First-principles data

At the PBEsol level, Cl on O's site next to a vacancy of O in rutile GeO2 (space group P42/mnm) (in the lowest form on its migration path) (remark: the pair may not be bound; a rival form or path lies close; not checked against measurements) shows a relaxation volume ΔV_rel of the +3 charge state, Fermi energy at the valence band edge of 16.2 Å3 and a relaxation volume for q = +3, E_F at the CBM of 41.0 Å3. At the r2SCAN level, bismuth oxyselenide(101) (space group #139) (anti-ThCr2Si2-type structure, 18.6 Å slab, relaxed in the 1×1 cell, cut between atomic planes 1.10 Å apart, with Bi outermost on both sides, for the O atom 1.98 Å below the outermost atom) shows an outward relaxation relative to the bulk-terminated position of 0.04 Å, a displacement parallel to the surface from the ideal bulk site of 0.17 Å, a Bader charge of -1.22 e and a minimum O-Bi distance of 2.171 Å. According to B3LYP-D4/C-PCM, aqueous etching of the Hf-O bond in a Hf(OH)3-OAl(OH)2(H2O) cluster modelling doped or mixed HfO2 by anionic OH⁻ (3 extra explicit H2O, [etchant] = 1 M, hydrolysis pathway) (remark: this method missed its lab check; the metal has fewer neighbors than in many solids, so may react far more easily than its film; the metal may hold too few waters; ωB97M-V's barriers on metals are below measured ones; forms with a further bridge, which can be much lower, were left out) has a Gibbs energy change at 25 °C on going from the structure at the foot of the ωB97M-V barrier to the one at its top of 50.7 kJ mol⁻¹. According to RPBE, V_O near the SiO2/Si(001) interface (5.9 Å into the amorphous SiO2 from interface 1, total charge 0, reaction: Si-Si + a free H atom → Si• + H-Si, or a bridge of H) (remark: one path at one site in one model; more than one step, with one saddle converged; not checked against measurements) has a barrier height for the reverse reaction of 1.06 eV. According to RPBE//rev-vdW-DF2, the reaction Al(C2H5)(Cp)* → Al(C2H5)* + (Cp)* on Al/Cu-terminated η2-CuAl(001) (axes b < c < a) (remark: this method puts whole depositions too far uphill) has a ΔE_rxn (species adsorbed separately) of -0.63 eV. According to rev-vdW-DF2, CH3CH2OH adsorbed on the MeCp-precovered Ru(0001) surface (1.9 MeCp/nm²) (1.59 nm² surface supercell) has a q_Bader(ads) of -0.05 e, an adsorption-induced work function change of -0.23 eV and a highest adsorbate normal-mode frequency (harmonic approximation) of 3264 1/cm. According to ωB97X-D3(BJ), the gas-phase reaction of Rh(C2H4)2(acac) with H2O to give RhH(C2H4)2(acac)(OH) (acac: acetylacetonate) has a Rh–H Mayer bond order in the product (new bond) of 0.72. At the r2SCAN+rVV10 level, the etch step (*Ge)2Ge(OH)2 + H2O(g) + H2O(g) → (*Ge)Ge(OH)3 + *GeH + H2O(g) (H2O breaking the Ge-Ge back bond, with a second H2O as the proton's relay; once the site has reacted with 1 H2O) on Ge(111), with one H on each top Ge atom (1.25 nm² cell) shows a Ge-O distance at the transition state (a bond that the reaction forms) of 1.83 Å, a O-H distance at the transition state (a bond that the reaction forms) of 1.01 Å, a Ge-H distance at the transition state (a bond that the reaction forms) of 1.82 Å, an O-H bond length at the saddle point, shorter of two broken bonds of 1.26 Å, an O-H bond length at the saddle point, longer of two broken bonds of 1.64 Å and a scissile Ge–Ge bond length in the transition-state geometry of 3.85 Å. According to ωB97M-V//ωB97X-D3(BJ), gaseous CrCp(NO) (name: (cyclopentadienyl)(nitrosyl)chromium) (remark: not checked against measurements; a ground state's spin is unsure; spin-contaminated) has an adiabatic electron affinity EA_ad of 1.40 eV. According to r2SCAN, an O atom (bonded to 2 In and 1 Zn; 3.19 Å from the defect) at an O vacancy holding one H (charge +1; as H on metal; the missing O was bonded to 2 In and 2 Zn; nearest metals Zn at 1.8 Å, In at 2.2 Å, In at 2.2 Å, Zn at 2.9 Å and Zn at 3.5 Å) in amorphous mixed oxide of indium, gallium and zinc in the atomic proportions 5:1:3 (remark: such values missed their lab check; a learned potential made the glass) has a nuclear quadrupole coupling constant C_Q of ¹⁷O of 5.21 MHz and an electric-field-gradient (EFG) asymmetry η of 0.51. According to HSE06 ΔSCF on r2SCAN geometries, a Zn atom (neighbours O at 1.91, 1.91 and 2.01 Å; H at 1.70 Å; nearest metal In at 2.97 Å; 1.7 Å from the defect) at interstitial H (charge -1; as H on metal; nearest metals Zn at 1.7 Å, In at 1.9 Å, In at 2.2 Å, In at 2.8 Å and In at 3.2 Å) in amorphous In-Ga-Zn oxide (In:Ga:Zn = 3:1:2) (remark: not checked against measurements; a learned potential made the glass; usually not the lowest form at this charge; without the cell's charged background, about 0.2 eV higher per unit of positive charge) has a Zn 2p core-level binding energy shift relative to the Zn average in the defect-free film of 0.26 eV. According to HSE06 + transition-state theory with r2SCAN prefactors, interstitial H in a non-crystalline In-Al-Zn mixed oxide (In:Al:Zn = 3:1:2 by moles of metal) (154-atom supercell, sample 1) (remark: a learned potential made the glass; the activation energy is too high, to judge by measurements on In-Ga-Zn oxides) has a diffusion activation energy of the defect (charge state +1, 100–400 °C) of 1.25 eV and a log₁₀(D₀ / cm² s⁻¹) for charge state +1, 100–400 °C of -1.4. At the r2SCAN+rVV10 level, a substrate-free ZrO2 film 6 cation layers thick, cut parallel to the (-111) plane of the monoclinic P21/c crystal (2×1, no adsorbates, 2 Al_Zr + 1 V_O / 89 Å², dopants in the outermost cation layer) (remark: not checked against measurements) shows an average bond-vector change from doping in cation layer 1, counting from the doped side of 0.44 Å, an average bond-vector change from doping in cation layer 2, counting from the doped side of 0.15 Å, an average bond-vector change from doping in cation layer 3, counting from the doped side of 0.06 Å, an average bond-vector change from doping in cation layer 4, counting from the doped side of 0.03 Å, an average bond-vector change from doping in cation layer 5, counting from the doped side of 0.01 Å and an average bond-vector change from doping in cation layer 6, counting from the doped side of 0.01 Å. According to PBEsol on HSE06 geometries, the Si–W complex (Si_Hf–W_Hf) in monoclinic hafnia (space group #14) (charge -1, spin 1/2, about C1 symmetry, nucleus: Si with 3 O at 1.67 to 1.70 Å, part of the defect, 4.2 Å from the atom with the most spin) (remark: may be spin-contaminated) has a net unpaired spin inside the atomic Voronoi polyhedron of -0.528 electrons. At the RPBE on r2SCAN geometries level, Zn on the N site (Zn_N) in Nb4N3 (space group #139) (lowest-energy inequivalent site, rich limits bounded by the elemental phases or spontaneous vacancy formation, competing compounds not considered) (remark: not checked against measurements) shows a heat of solution of bulk zinc at the Nb-rich limit of 3.89 eV and a heat of solution of bulk zinc at the N-rich limit of 5.71 eV. At the PBEsol ΔSCF on r2SCAN+rVV10 geometries level, a surface O atom (bonded to Si, and to Ga of the adsorbate; 0.3 Å below the adsorbate-free surface's top heavy atom) beside the adsorbed product of the step O-GaCl2* + H → O-GaCl* + HCl (earlier: GaCl3 monomer binds at O-H and loses Cl as HCl) on (101) surface of α-cristobalite SiO2 with a single-silanol density of 4.9 nm⁻² (θ = 0.61 nm⁻²) (remark: its lab check passed, but had no case like this; the product may have lower forms) shows a BE(O 1s) relative to E_vac of the surface prior to adsorption (single-line experimental calibration) of 536.81 eV and an O 1s relative binding energy (substrate line set to zero) of -1.13 eV. At the rev-vdW-DF2//r2SCAN+rVV10 level, the reaction Ca* + 2 HCl(g) + 2 pyridine(g) → Ca vacancy holding 2 H + CaCl2(py)2(g) (py = pyridine) at a top Ca atom (originally bonded to 5 O) on bare (100) facet of CaO (surface unit cell of 1.37 nm²) (remark: not checked against measurements) shows an overall reaction energy, normalised to the number of atoms removed of -2.05 eV. According to r2SCAN+rVV10, ZrN (100) surface, bare before adsorption, with 9.5 × 10¹⁴ I atoms/cm² adsorbed (surface unit cell of 0.84 nm²) (remark: from a provisional projection) has a ⟨ICOHP⟩ of I–Zr bonds, added I bound to 2 Zr of -2.62 eV and a mean ICOBI per I–Zr bond, added I with 2 Zr neighbours of 0.57. According to harmonic transition-state theory on RPBE//rev-vdW-DF2, the reaction Co(tmeda)Cl2* → Co(tmeda)Cl* + Cl* on Si-terminated CoSi2(111) precovered with 6.1 I per nm² (1.49 nm² cell, tmeda: tetramethylethylenediamine) (remark: the layer rearranges into a higher form than its reference, and a lower one may exist; the search may have missed a lower arrangement of the layer; any barrier to entering the layer is left out; no saddle, and the path may rise further; may be too fast, as any rise to the separated fragments isn't counted) has a log10 of the reactive sticking coefficient at 300 °C, neglecting site blocking by the layer of -35.1. At the r2SCAN+rVV10 with HSE06 band edges + a hydrogenic model with r2SCAN's band mass level, La on Ge's site in Ge4SeS3 (space group P-1) (an ordered alloy, on the 2i site with 3 S neighbours at a mean 2.44 Å) (remark: less sure for a partly filled d or f shell; this method missed its lab check) shows a (1+/0) donor level above the valence band of 1.59 eV and a donor ionization energy (1+/0) of 0.03 eV. At the DD-RSH-CAM level, Ag on the Zr site (Ag_Zr) in ordered Hf0.5Zr0.5O2 (space group #4) (ordered alloy) shows a closest silver–oxygen distance, charge state +1 of 1.98 Å, an Ag dopant offset from the lattice site at q = +1 of 0.25 Å, a closest silver–oxygen distance, charge state -1 of 2.11 Å, an Ag dopant offset from the lattice site at q = -1 of 0.23 Å, a closest silver–oxygen distance, charge state -2 of 2.09 Å and an Ag dopant offset from the lattice site at q = -2 of 0.18 Å. According to LDA on PBEsol geometries, the amorphous phase of Ru60Mo15N25 (quenched from the melt) (remark: a learned potential made the glass) has a density of states at the Fermi level of 0.75 states/(eV atom). At the rev-vdW-DF2 level, an ordered monolayer of the phosphonic acid C11H26NO3P (R-PO(OH)2 → RPO3H* + ½ H2, R = 11-aminoundecyl) on clean Ir(111) single-crystal surface (5.24 × 10¹⁴ molecules/cm², 1 per cell) (remark: not checked against measurements; a thicker slab probably binds a little more strongly) shows a reaction energy per molecule relative to the uncoated surface and gas-phase molecules (negative = favorable) of -2.08 eV and a reaction energy per unit area relative to the uncoated surface and gas-phase molecules (negative = favorable) of -10.9 eV/nm². At the G0W0@ωB97X-D3(BJ)//ωB97X-D3(BJ) level, gaseous BCl2(NEtMe) (name: dichloro(ethylmethylamino)borane) (remark: not checked against measurements) shows an IE of occupied level 15, numbered from the top with degenerate levels merged of 20.7 eV, an IE of occupied level 16, numbered from the top with degenerate levels merged of 22.5 eV, an IE of occupied level 17, numbered from the top with degenerate levels merged of 24.4 eV, an IE of occupied level 18, numbered from the top with degenerate levels merged of 25.0 eV, an IE of occupied level 19, numbered from the top with degenerate levels merged of 25.7 eV and an IE of occupied level 20, numbered from the top with degenerate levels merged of 28.8 eV. According to HSE06 on r2SCAN geometries, an O atom (bonded to 3 Zn; 3.97 Å from the defect) at interstitial H (charge -1; as a hydroxyl; nearest metals Zn at 2.6 Å, Zn at 2.7 Å, Zn at 2.9 Å, Ga at 3.0 Å and In at 3.2 Å) in amorphous mixed oxide of indium, gallium and zinc in the atomic proportions 1:3:6 (remark: such values missed their lab check; a learned potential made the glass; it may ionize in a larger cell; metals trap two of the electrons, and in HSE06 such forms are almost never as stable as charge +1) has a nuclear quadrupole coupling constant C_Q of ¹⁷O of 4.78 MHz. According to harmonic transition-state theory on RPBE//rev-vdW-DF2, the dissociation of adsorbed CH3CH(CH3)O into adsorbed CH3C(CH3)O and H on Si/Ti-terminated C54 TiSi2(131) (a < b < c setting) has a log10 of the forward rate coefficient in s⁻¹ at 200 °C of 1.3, a log10 of the forward rate coefficient in s⁻¹ at 300 °C of 3.4, a log10 of the forward rate coefficient in s⁻¹ at 400 °C of 4.8 and a lg(k_rev/s⁻¹) at 300 °C, site-normalised, unit coverages of 10.1. According to r2SCAN on HSE06 geometries, Rh on the Zr site (Rh_Zr) in baddeleyite (zirconium dioxide) (charge +1, spin 1, about C1 symmetry, nucleus: O with 4 Zr at 2.14 to 2.29 Å, 3.71 Å from the atom with the most spin) has a ¹⁷O nuclear quadrupole coupling e²Qq/h of -0.85 MHz and a net unpaired spin inside the atomic Voronoi polyhedron of 0.015 electrons. According to r2SCAN, an O atom (bonded to 1 In and 2 Ga; 3.73 Å from the defect) at an O vacancy (charge +2; the missing O was bonded to 1 In and 2 Ga; nearest metals In at 2.2 Å, Ga at 2.4 Å, Ga at 3.2 Å, In at 3.7 Å and Ga at 3.8 Å) in amorphous mixed oxide of indium, gallium and zinc in the atomic proportions 3:2:1 (remark: not checked against measurements; a learned potential made the glass; without the cell's charged background, about 0.2 eV higher per unit of positive charge; with the core hole its sign may differ) has an O 1s binding energy shift in the initial-state approximation, relative to the O mean in the pristine film of 0.27 eV and an initial-state O 1s core-level shift (CLS) from the same atom's binding energy in the pristine structure of 0.18 eV. At the HISS level, the As–Te complex (As_Si–Te_Si) in silicon (spin-polarized, total moment 1 μB at charge state +2 and 0 μB at charge state +1) (remark: it has rearranged away from the named sites; the pair isn't bound at some charges; this method missed its lab check) shows a (2+/1+) double donor level above the valence band of 0.29 eV and a (2+/1+) double donor level below the conduction band of 1.13 eV. At the r2SCAN level, the O_C substitutional defect at a (0001) double Shockley SF (DSSF) with (6,2) stacking in silicon carbide (space group #186) (4H polytype, Zhdanov symbol read towards the Si-terminated face, charge state q = 0) shows a Bader charge of O at the site nearest the fault plane of -1.72 e, a distance between oxygen and its closest atom, for O on the site nearest the fault plane of 1.876 Å, a Bader charge of O far from the fault of -1.70 e, a shortest bond length of O in the bulk-like region away from the fault of 1.674 Å and a relaxation volume far from the fault of 2.8 Å3. At the TASK on r2SCAN+rVV10 geometries level, a zero-bias junction of FE Hf0.5Zr0.5O2(001) (Pca2_1) with Ta-terminated TaN(111) on both sides (monodomain ordered-alloy film 8 cation layers thick, rock-salt TaN strained into registry with it, atomically sharp interfaces, cubic fluorite taken as zero polarization, F added to the top interface at 1/2 per outermost cation, P_down state (away from the top electrode)) (remark: the same calculation in HSE06 missed its lab check; an electrode reconstructed) shows an electron barrier Φ_e at the interface with negative bound polarization charge of 1.65 eV, a Schottky barrier for electrons Φ_Bn (P toward the contact) of 2.14 eV, a hole barrier Φ_h at the interface with negative bound polarization charge of 3.71 eV and a Φ_p (P pointing toward the interface) of 3.21 eV. At the r2SCAN+rVV10 level, one Ta atom on free-standing pristine monolayer 1H-MoS2, at 2% biaxial tension (adsorption geometry, 81-atom sheet under periodic boundary conditions) shows a HOMO level, with the atom-side vacuum level as zero of -4.98 eV and an absolute LUMO level on the vacuum scale, atom side of -4.57 eV.